Simulation summary

NaCaTaO₄ (sodium calcium tantalum oxide) (Cmcm) by DFT (r2SCAN) → electron effective mass along b 0.54 m0, effective electron mass in the c direction 0.54 m0, electron effective mass along [100] 0.56 m0
SrCo4In2Ge4 (I-42m) by DFT (r2SCAN) → electron effective mass in the ab plane 1.7 m0, effective electron mass in the c direction 3.4 m0
Tl₃Mg₂ZnF₉ (thallium magnesium zinc fluoride) (P3̄m1) by DFT (r2SCAN) → electron effective mass in the ab plane 0.48 m0, effective electron mass in the c direction 0.47 m0
SrPt4P6 (C2/c) by DFT (r2SCAN) → effective mass mn* for electrons 8° away from [101] 0.20 m0, electron effective mass along b 0.42 m0, effective mass mn* for electrons 26° away from [101̄] 0.52 m0